Simulation summary

HgTiTeO$_{6}$ (space group P$\bar{3}$1c)
functional: r2SCAN meta-GGA
band gap E$_{g}$ neglecting spin-orbit coupling (r2SCAN): 1.92 eV

Y4GeSb2As (space group P2/m), 121Sb Mössbauer spectrum
functional: r2SCAN+rVV10
average Mössbauer isomer shift (IS) referenced to InSb: 1.15 mm/s

Y$_{6}$Mg$_{23}$Sn (space group Fm$\bar{3}$m)
functional: r2SCAN meta-GGA
real part ε$_{1}$ of the complex permittivity for 633 nm light: -7.3
Im(ε) at 633 nm: 22

Sc6SnSe5 (space group C2/m)
functional: r2SCAN meta-GGA
3d-projected electron count per Sc site in the occupied bands: 1.9
occupied Sc 3d band centre relative to E$_{F}$: -3.12 eV
5s-projected electron count per Sn site in the occupied bands: 1.4
occupied Sn 5s band centre relative to E$_{F}$: -8.05 eV
5p-projected electron count per Sn site in the occupied bands: 3.4
occupied Sn 5p band centre relative to E$_{F}$: -2.28 eV

Pt$_{2}$CuAu$_{8}$ (space group C2/m)
functional: r2SCAN meta-GGA
interband contribution to ε$_{2}$ at 3 eV: 9.4
interband contribution to ε$_{2}$ at 5 eV: 5.2

BaYAgSe$_{3}$ (space group Cmcm)
functional: r2SCAN+rVV10
electron effective mass along [100]: 0.40 m0
m$_{e}$*[010]: 0.99 m0
electron effective mass along the c axis: 1.1 m0

Rh$_{4}$SnGe$_{3}$ (space group Pm), 119Sn Mössbauer resonance
functional: r2SCAN meta-GGA
δ(Sn) relative to CaSnO$_{3}$ or SnO$_{2}$: 1.72 mm/s
quadrupolar splitting for Sn: 0.93 mm/s
electric field gradient V$_{zz}$ at Sn: -11.1 ×10²¹ V/m²
Sn-site field-gradient asymmetry parameter: 0.28

Ca3Cu2In7 (space group R-3m)
functional: r2SCAN meta-GGA
bare Drude plasma energy: 5.26 eV
smallest eigenvalue of the unscreened plasma frequency tensor: 4.11 eV
lowest-energy plasmon: 11.36 eV
LSPR quality factor −ε′/ε″ (λ = 633 nm): 0.58
solar absorptance α$_{s}$ (opaque): 30 %
visible light transmittance of a 10 nm film: 23 %